Computed values

DFT (r2SCAN) predicts that a cobalt atom occupying a molybdenum lattice site in tetragonal MoSi₂ in I4/mmm (remark: not checked against measurements; may not be converged with the cell's size) has a dissolution energy of Co with elemental bulk Co and Mo as reference states of 2.04 eV.
RPBE//rev-vdW-DF2 predicts that SiCl₂OCH₃ bound to the Si-terminated (210) face of HfSi (unit cell with b < c < a) (remark: the same calculation in rev-vdW-DF2 missed its lab check) has a formation energy relative to CH₄(g), H₂O(g), SiH₄(g), HCl(g) and H₂(g) of -1.68 eV.
r²SCAN on HSE06 geometries predicts that a gallium atom occupying a phosphorus lattice site in zinc blende InP (charge 0, spin 1, about C3v symmetry, nucleus: In with 4 P at 2.56 Å, 6.46 Å from the atom with the most spin, mean of 6 alike) (remark: the ground state is unsure; the isotropic part lacks core polarization; in a test radical the isotropic part was over 25% off the all-electron value) has a Fermi contact hyperfine parameter a of ¹¹⁵In of 19.4 MHz and an anisotropic ¹¹⁵In hyperfine interaction constant b (A∥ = a + 2b) of 3.86 MHz.
r²SCAN+rVV10 gives the etch step (*Si)(*SiH)2SiI + HI(g) → (*SiH)2SiI2 + *SiH (HI breaking the Si-Si back bond) on slab of Si(110) whose top-layer atoms are each capped with one H (simulation box with 1.25 nm² in-plane area) (remark: its k-points omit Γ, so the gap may be too wide) a calculated energy gap Eg of the thin slab with its surface states prior to the reaction of 2.07 eV, a calculated HOMO–LUMO gap of the thin slab at the transition state, including surface states of 1.01 eV and a calculated thin-slab band gap including surface states with the products adsorbed of 2.09 eV.
PBEsol on r²SCAN geometries predicts that Ru-site Re in amorphous Ru₇₂B₂₈ (sample mean, one value per site) (remark: not checked against measurements; a learned potential made the glass) has a site-substitution energy against elemental bulk Re and Ru of -0.11 eV.
r²SCAN on r²SCAN+rVV10 geometries gives one triplet O2 molecule in amorphous Ga2O3 (at one cell's lowest site, centred 2.37 Å from the nearest atom of the undisturbed glass, closest contact O to O 2.39 Å) (remark: not checked against measurements; a learned potential made the glass; the search can miss sites where the gas takes an electron or reacts) an insertion energy (from the gas phase, negative when bound) of 0.89 eV.
r²SCAN on r²SCAN+rVV10 geometries gives an N atom (bonded to H, C and N, and to Ta of the surface) of intact adsorbed benzotriazole on bare, distorted (100) surface of cubic TaN (coverage 0.65 × 10¹⁴ cm⁻²) (remark: the thin slab distorts; the surface is metastable, as it has a lower form) an initial-state Bader charge of N (no core hole) of -0.89 e, a Bader charge on N in the core-hole state, including the charge of the hole of -0.98 e and a Bader electrons gained by the adsorbate upon core-hole creation (overestimates the charge transfer) of 0.61.
B3LYP-D4/C-PCM predicts that the second transition state in the aqueous oxidation of the Si-Si bond of SiF2-Si on an edge of a ten-atom cage cut from silicon and capped with H, as on a (100) face (a cluster model of silicon) by H2SO5 (3 further explicit waters, etchant at 1 mol/L, its parts already together, multistep oxidation; at this point: Si-O forms, Si-Si breaks, O-O breaks and H transfer) has a distance between the central Si and the leaving Si of 2.429 Å and an imaginary-mode frequency νi (magnitude) of 350 1/cm.
ωB97M-V/SMD//B3LYP-D4 predicts that hydrolysis of the Si–Ge bond in the SiGe cluster model Si(OH)₃-Ge(GeH₃)₃ by H2O in aqueous solution (+3 explicit H2O, pure H2O, associative) (remark: this method missed its lab check) has a Gibbs free energy of the reactant complex relative to the separated reactants at 25 °C of 0.7 kJ/mol, a Gibbs energy of activation Δ‡G for TS1 measured from the isolated reactants (formation of the Si-O bond, 25 °C) of 51.1 kJ/mol, a free-energy difference at 25 °C (first intermediate, an adduct, minus separated reactants) of 45.9 kJ/mol, a Gibbs free energy of TS2 (Si–Ge bond cleavage) relative to the separated reactants at 25 °C of 59.9 kJ/mol, a free energy of intermediate 2, with the bond cleaved and a new group on the centre, relative to the isolated reactants at 25 °C of 41.0 kJ/mol and a ΔG‡ for H transfer via TS3 measured from the separated reactants at 25 °C of 61.0 kJ/mol.
LAK on r²SCAN geometries gives an O atom (bonded to 4 In at 2.09 to 2.25 Å) in amorphous In-Ga-Zn oxide (In:Ga:Zn = 10:1:1) (defect-free, quenched sample 5) (remark: such values missed their lab check; a learned potential made the glass) a NQCC C_Q for ¹⁷O of -2.03 MHz.
ωB97X-D3(BJ) gives the gas-phase ligand exchange Pt(CH₃)₂(1,5-cyclooctadiene) + SiH₂I₂ → Pt(CH₃)(1,5-cyclooctadiene)I + SiH₂ICH₃ (cod: 1,5-cyclooctadiene) a TS entropy at 298 K and 1 bar relative to separated reactants (singlet pathway, step 1 of 2) of -198.3 J/(mol K) and a zero-point part of the activation enthalpy with respect to the separated reactants in step 1 of the 2-step singlet mechanism of 7.7 kJ/mol.
r²SCAN on HSE06 geometries gives B on Al's site next to Mg on Al's site in wurtzite AlN in P63mc (charge 0, spin 1/2, about Cs symmetry, nucleus: Al with 4 N at 1.87 to 1.90 Å, 1.9 Å from the atom with the most spin) a ²⁷Al CQ of 4.47 MHz and an integrated spin magnetization in the atom's Voronoi volume of 0.000 electrons.
PBEsol with a finer k-mesh on r²SCAN+rVV10 geometries gives a shorted capacitor of wurtzite Al0.67Sc0.33N (0001) between Mo(110) electrodes (8 cation planes thick, ordered alloy with zigzag chains of the rarer cation, bcc Mo strained to fit the film, single domain, with Ti in place of the metal of the electrode's first plane at its top interface, polarized toward the top interface) (remark: the same calculation in HSE06 missed its lab check; an interface reacted) an electron injection barrier at the electrode from which the polarization points away of 0.83 eV, a Schottky barrier for electrons ΦBn (P toward the contact) of 0.65 eV, a p-type Schottky barrier with polarisation pointing away from the interface of 1.98 eV and a hole Schottky barrier height with polarization pointing toward the interface of 2.16 eV.
rev-vdW-DF2 predicts that Cl loss from adsorbed SiHCl₃ to give SiHCl₂* and Cl* on Co/Si-terminated CoSi(100) with 20.5 atoms/nm² of predeposited Co (slab area 1.17 × 10⁻¹⁴ cm² per cell) (remark: this method missed its lab check on clean surfaces' barriers; further bonds break past the saddle) has a TS energy vs. gas-phase reactant of -0.46 eV.
ωB97M-V/SMD//B3LYP-D4 with no outer waters predicts that Au(CH₃N₅)(OH)₂(H₂O)⁺ (aq) (square planar, singlet, ligand bound by 1 ring N, protonated at ring N; ligand, in any protonation state: 5-aminotetrazolate) has a ligand ring N–Au Wiberg bond order of 0.36, a lowest Wiberg index between gold and a hydroxo ligand of 0.52, a max Wiberg BO for Au–hydroxo bonds of 0.57 and an Au–OH2 Wiberg bond index of 0.27.
DFT (r2SCAN) gives an aluminum atom occupying a hafnium lattice site next to a barium atom occupying a hafnium lattice site in monoclinic HfO₂ (charge -3, atom: Ba with 8 O at 2.39 to 3.20 Å, part of the defect) a ground-state partial charge on barium from Bader analysis of 1.56 e.
DFT (r2SCAN) gives hexagonal ZnO in P6₃mc (wurtzite-type, shear along [11̄00] on (0001) superimposed on a constant 4 GPa hydrostatic pressure, other stresses relaxed, stress and strain excluding the hydrostatic preload) a lowest phonon frequency at 28% shear strain (small-supercell wavevectors, translational modes excluded, negative if imaginary) of 1.45 THz.
r²SCAN ΔSCF on r²SCAN+rVV10 geometries gives a Si atom (bonded to 3 O and C) of intact adsorbed (3-aminopropyl)triethoxysilane on a-Al₂O₃ (7.2 OH/nm²) (coverage 0.45 × 10¹⁴ cm⁻²) (remark: not checked against measurements; one small patch, and a learned potential made the glass; the surface is metastable, as it has a lower form) a core-level Si 2p3/2 binding-energy shift (relative to Si bonded to 3 O and C in gaseous APTES) of 0.30 eV, an initial-state part of the Si 2p3/2 shift (relative to Si bonded to 3 O and C in gaseous APTES) of 0.94 eV and a final-state (screening) part of the Si 2p3/2 shift (relative to Si bonded to 3 O and C in gaseous APTES) of -0.64 eV.
r²SCAN+rVV10//rev-vdW-DF2 gives CH₂OH(ads) on CH₂CHCH₂-precovered Ir(211) with a CH₂CHCH₂ areal density of 1.8 × 10^14 cm⁻² (slab area 1.09 × 10⁻¹⁴ cm² per cell) (remark: the same calculation in rev-vdW-DF2 missed its lab check on clean surfaces; an adsorbed state may be short-lived) an E_ads − E_ads(clean surface), positive if weaker of 0.20 eV.
PBE0-D3(BJ)/SMD//B3LYP-D4 predicts that the aqueous cleavage of the Si-N bond of Si(CH2SiH3)(OH)2-NHSiH3 (a cluster model of SiCN) by water (helped by NH3) (3 further explicit waters, etchant at 1 mol/L, an alternative to the lowest path found, associative path) (remark: this method missed its lab check; ωB97M-V's Si-N barriers are far below those from measured etch rates) has a maximum Gibbs energy rise from the reactants or any minimum to a later transition state at 25 °C of 85.9 kJ/mol.
DFT (r2SCAN) predicts that an N vacancy near the interface of pseudomorphic Al₀.₂₅Ga₀.₇₅N on GaN(0001) (4.2 Å into the GaN from interface 1, the Ga face, (0001), of GaN against Al0.25Ga0.75N, total charge +2, reaction: H in the N vacancy → the vacancy + H on a nearby anion) (remark: one path at one site in one model; the products have a lower arrangement; not checked against measurements) has a backward barrier of 0.77 eV and an energy of reaction (final minus initial state) of 1.53 eV.
RPBE predicts that Cl substituting for Cu at the (112)[11̄0] symmetric tilt grain boundary in θ-CuAl₂ (boundary loaded with 1.21 solute atoms per nm²) (remark: not checked against measurements; may include another fault beside the boundary; a lower structure may exist) has a segregation energy from the same sort of site in bulk CuAl₂ (negative if bound) at the most stable site of -1.33 eV.
ωB97M-V/C-PCM//B3LYP-D4 gives the wet-etch step in which aqueous F⁻ together with NH₄⁺ breaks the Ge-Si bond of GeH₂(OH)-SiH₃ (cluster model for SiGe) (1 M pre-complexed etchant, +3 explicit H2O, associative route) (remark: this method missed its lab check; ωB97M-V's barriers for Ge and SiGe are far above those from measured etch rates) a maximum Gibbs energy rise from the reactants or any minimum to a later transition state at 25 °C of 136.5 kJ/mol and a decadic logarithm of the Eyring–Polanyi rate per bond in s⁻¹ at 25 °C with the pre-formed etchant complex at 1 mol dm⁻³ of -11.1.
DFT (r2SCAN) predicts that a Si vacancy near the interface of HfO2/SiO2 on Si0.75Ge0.25(001) strained to Si (1.6 Å into the Si0.75Ge0.25 from interface 4, the lower (001) face of Si0.75Ge0.25 against SiO2, at a site bonded to 4 Si) (remark: one site in one model; one charge is only metastable; the defect moves or rebonds away from this site; includes a wider rearrangement of the stack; the same calculation in HSE06 missed its lab check) has a (+2/+1) charge transition level above the VBM of Si₀.₇₅Ge₀.₂₅ of -1.26 eV.